Formula	Symmetry	Method	Average volume per atom [Å³ per atom]
CuRh5Y6	#65	r²SCAN	20
CrSi3	#11	r²SCAN	14